{"formula": "reaction Al(CH3CH(CH2)CH3)3* → Al(CH3CH(CH2)CH3)2* + CH3CH(CH2)CH3* on Al-terminated RuAl(100) precovered with 1.9 CH3CH(CH2)CH3 per nm²", "case": "1.61 nm² cell", "xc": "harmonic transition-state theory on RPBE//rev-vdW-DF2", "remark": "any barrier to entering the layer is left out; may be too fast, as any rise to the separated fragments isn't counted", "log10(reaction probability per collision from the gas) at 300 °C, site blocking by the layer ignored": -23.0}
{"formula": "the reaction SiH2Cl2* → SiH2Cl* + Cl* on Si-terminated C54-TiSi2(111) precovered with 3.9 (Cp) per nm²", "case": "1.82 nm² cell", "xc": "harmonic transition-state theory on RPBE//rev-vdW-DF2", "remark": "the layer has a lower arrangement that the search missed; the barrier may be too high, as the path starts above the reactants' lowest state; only an estimate, as no saddle converged; further bonds break past the saddle", "log10(reaction probability per collision from the gas) at 300 °C, site blocking by the layer ignored": -19.0}
{"formula": "the reaction RhCl3* → RhCl2* + Cl* on Rh(111) precovered with 9.9 Si per nm²", "case": "1.01 nm² cell", "xc": "harmonic transition-state theory on rev-vdW-DF2", "remark": "this method missed its lab check on clean surfaces' barriers; may be too fast, as any rise to the separated fragments isn't counted", "log10 of the reaction probability per gas-surface collision at 300 °C": 0.0}
{"formula": "the reaction HCOOH* → HCO* + OH* on Ru(0001) precovered with 9.8 O per nm²", "case": "1.02 nm² cell", "xc": "harmonic transition-state theory on rev-vdW-DF2", "remark": "this method missed its lab check on clean surfaces' barriers; the barrier may be too high, as the path starts above the reactants' lowest state; the layer rearranges into a higher form than its reference, and a lower one may exist; any barrier to entering the layer is left out", "log10(reaction probability per collision from the gas) at 300 °C, site blocking by the layer ignored": -4.3}
{"formula": "reaction Ir(CH2CHCHCH2)(Cp)* → Ir(Cp)* + CH2CHCHCH2* on Ir(111) precovered with 1.9 (Cp) per nm²", "case": "1.61 nm² cell", "xc": "harmonic transition-state theory on RPBE//rev-vdW-DF2", "remark": "the layer has a lower arrangement that the search missed; DFT didn't follow the whole path; may be too fast, as any rise to the separated fragments isn't counted", "log10(reaction probability per collision from the gas) at 300 °C, site blocking by the layer ignored": -25.9}
{"formula": "WCl6(ads) → WCl5(ads) + Cl(ads) on Si-terminated tetragonal WSi2(112), N(CH3)2-precovered at 3.2 nm⁻²", "case": "1.24 nm² cell", "xc": "harmonic transition-state theory on RPBE//rev-vdW-DF2", "remark": "any barrier to entering the layer is left out; may be too fast, as any rise to the separated fragments isn't counted", "log10(reaction probability per collision from the gas) at 300 °C, site blocking by the layer ignored": -2.4}
{"formula": "the reaction AlH(CH3)2* → Al(CH3)2* + H* on Al-terminated Al3Ta(110) precovered with 7.2 Br per nm²", "case": "1.4 nm² cell", "xc": "harmonic transition-state theory on r2SCAN+rVV10//rev-vdW-DF2", "remark": "the same calculation in rev-vdW-DF2 missed its lab check on clean surfaces' barriers; the layer has a lower arrangement that the search missed; the barrier may be too high, as the path starts above the reactants' lowest state; the saddle has no imaginary mode on a rigid slab; the surface itself rearranges; counts from the reactant's rearranged layer; the top may be too high, as its layer is in a higher form than the reactant's; may include a further rebuilding of the surface; any barrier to entering the layer is left out", "log10(reaction probability per collision from the gas) at 300 °C, site blocking by the layer ignored": -4.4}
{"formula": "elementary step MoO2Br2* → MoOBr2* + O* on the Si termination of tetragonal MoSi2(112) at 8.1 nm⁻² Cl precoverage", "case": "1.24 nm² cell", "xc": "harmonic transition-state theory on rev-vdW-DF2", "remark": "this method missed its lab check on clean surfaces' barriers; the layer has a lower arrangement that the search missed; the surface itself rearranges; the layer rearranges into a higher form than its reference, and a lower one may exist; may include a further rebuilding of the surface; any barrier to entering the layer is left out; may be too fast, as any rise to the separated fragments isn't counted", "log10(reaction probability per collision from the gas) at 300 °C, site blocking by the layer ignored": -0.9}
{"formula": "SiHCl3* → SiCl3* + H* on Mo3Si(110), Si-terminated, 3.7 N(CH3)2 nm⁻² precoverage", "case": "1.35 nm² cell", "xc": "harmonic transition-state theory on r2SCAN+rVV10//rev-vdW-DF2", "remark": "the same calculation in rev-vdW-DF2 missed its lab check on clean surfaces' barriers; the layer rearranges into a higher form than its reference, and a lower one may exist; the search may have missed a lower arrangement of the layer; any barrier to entering the layer is left out; may be too fast, as any rise to the separated fragments isn't counted", "log10(reaction probability per collision from the gas) at 300 °C, site blocking by the layer ignored": -5.5}
{"formula": "bond scission in Mo(C6H6)2* to give Mo(C6H6)* and C6H6* on Mo(110) with a pre-existing NH adlayer of density 9.1 nm⁻²", "case": "1.75 nm² cell", "xc": "harmonic transition-state theory on RPBE//rev-vdW-DF2", "remark": "the layer has a lower arrangement that the search missed; the barrier may be too high, as the path starts above the reactants' lowest state; the saddle has no imaginary mode on a rigid slab; any barrier to entering the layer is left out; DFT didn't follow the whole path; may be too fast, as any rise to the separated fragments isn't counted", "log10(reaction probability per collision from the gas) at 300 °C, site blocking by the layer ignored": -22.9}
{"formula": "reaction Si2H6* → 2 SiH3* on Ni-terminated δ-Ni2Si(100) (axes b < a < c) precovered with 2.9 PF3 per nm²", "case": "1.05 nm² cell", "xc": "harmonic transition-state theory on rev-vdW-DF2", "remark": "this method missed its lab check on clean surfaces' barriers; the barrier may be too high, as the path starts above the reactants' lowest state; the saddle has no imaginary mode on a rigid slab; the layer rearranges into a higher form than its reference, and a lower one may exist; the barrier may be too low, as DFT didn't follow the whole path; an earlier saddle may be higher", "log10(reaction probability per collision from the gas) at 300 °C, site blocking by the layer ignored": 0.0}
{"formula": "the reaction NbCl5* → NbCl4* + Cl* on Si-terminated NbSi2(10-12) precovered with 6.5 CH3 per nm²", "case": "1.53 nm² cell", "xc": "harmonic transition-state theory on r2SCAN+rVV10//rev-vdW-DF2", "remark": "the same calculation in rev-vdW-DF2 missed its lab check on clean surfaces' barriers; the surface itself rearranges; the layer rearranges into a higher form than its reference, and a lower one may exist; may include a further rebuilding of the surface; getting through the layer probably has a higher barrier; may be too fast, as any rise to the separated fragments isn't counted", "log10(reaction probability per collision from the gas) at 300 °C, site blocking by the layer ignored": -7.6}
{"formula": "the reaction SiH3N(CH3)2* → N(CH3)2* + SiH3* on Ni/Si-terminated NiSi(111) precovered with 1.3 iPr-amd per nm²", "case": "1.54 nm² cell, iPr-amd: N,N'-diisopropylacetamidinate", "xc": "harmonic transition-state theory on optB88-vdW//rev-vdW-DF2", "remark": "the same calculation in rev-vdW-DF2 missed its lab check on clean surfaces' barriers; only an estimate, as no saddle converged; may be too fast, as any rise to the separated fragments isn't counted", "log10(reaction probability per collision from the gas) at 300 °C, site blocking by the layer ignored": -2.1}
{"formula": "reaction SiH3N(CH3)2* → N(CH3)2* + SiH3* on Si-terminated MnP-type RhSi(011) (axes b < a < c) precovered with 7.6 Cl per nm²", "case": "1.58 nm² cell", "xc": "harmonic transition-state theory on RPBE//rev-vdW-DF2", "remark": "any barrier to entering the layer is left out; may be too fast, as any rise to the separated fragments isn't counted", "log10(reaction probability per collision from the gas) at 300 °C, site blocking by the layer ignored": -22.6}
{"formula": "reaction Co(iPr-dad)2* → Co(iPr-dad)* + iPr-dad* on Co/Si-terminated CoSi(100) precovered with 15.4 Si per nm²", "case": "1.56 nm² cell, iPr-dad: 1,4-diisopropyl-1,4-diazabutadiene", "xc": "harmonic transition-state theory on r2SCAN+rVV10//rev-vdW-DF2", "remark": "the same calculation in rev-vdW-DF2 missed its lab check on clean surfaces' barriers; the barrier may be far too high, as the path may not begin at the reactant's lowest pose; the surface itself rearranges; the energy of spin polarization is rev-vdW-DF2's; the layer is metastable; only an estimate, as no saddle converged; the slab's lower magnetic state isn't used", "log10 of the reaction probability per gas-surface collision at 300 °C": 0.0}
{"formula": "reaction Ni(tmeda)Cl2* → NiCl2* + tmeda* on Al/Ni-terminated NiAl(110) precovered with 21.9 Ni per nm²", "case": "1.64 nm² cell, tmeda: tetramethylethylenediamine", "xc": "harmonic transition-state theory on optB88-vdW//rev-vdW-DF2", "remark": "the same calculation in rev-vdW-DF2 missed its lab check on clean surfaces' barriers; the path may rise further; only an estimate, as no saddle converged; may be too fast, as any rise to the separated fragments isn't counted", "log10 of the reaction probability per gas-surface collision at 300 °C": 0.0}
{"formula": "reaction Ni(CH2CHCH2)(Cp)* → Ni(CH2CHCH2)* + (Cp)* on Si-terminated NiSi2(111) precovered with 5.2 I per nm²", "case": "1.15 nm² cell", "xc": "harmonic transition-state theory on optB88-vdW//rev-vdW-DF2", "remark": "the same calculation in rev-vdW-DF2 missed its lab check on clean surfaces' barriers; any barrier to entering the layer is left out; DFT didn't follow the whole path; may be too fast, as any rise to the separated fragments isn't counted", "log10(reaction probability per collision from the gas) at 300 °C, site blocking by the layer ignored": -3.9}
{"formula": "reaction TiCl4* → TiCl3* + Cl* on Al-terminated γ-TiAl(110) precovered with 17.5 Al per nm²", "case": "1.37 nm² cell", "xc": "harmonic transition-state theory on RPBE//rev-vdW-DF2", "remark": "DFT didn't follow the whole path; may be too fast, as any rise to the separated fragments isn't counted", "log10 of the reaction probability per gas-surface collision at 300 °C": -6.9}
{"formula": "elementary step SiHCl3* → SiCl3* + H* on the EtCp-precovered (3.4 per nm²) Si-terminated CoSi2(111) surface", "case": "1.49 nm² cell", "xc": "harmonic transition-state theory on RPBE//rev-vdW-DF2", "remark": "the layer has a lower arrangement that the search missed; the barrier may be too high, as the path starts above the reactants' lowest state; the layer rearranges into a higher form than its reference, and a lower one may exist; the barrier may be too low, as DFT didn't follow the whole path; may be too fast, as any rise to the separated fragments isn't counted", "log10(reaction probability per collision from the gas) at 300 °C, site blocking by the layer ignored": -32.1}
{"formula": "splitting of surface-bound RhCl3 into surface-bound RhCl2 and Cl on the Al/Rh-terminated (110) face of RhAl already carrying 15.8 adsorbed rhodium atoms per square nanometer", "case": "1.01 nm² cell", "xc": "harmonic transition-state theory on rev-vdW-DF2", "remark": "this method missed its lab check on clean surfaces' barriers; the surface itself rearranges; may be too fast, as any rise to the separated fragments isn't counted", "log10 of the reaction probability per gas-surface collision at 300 °C": 0.0}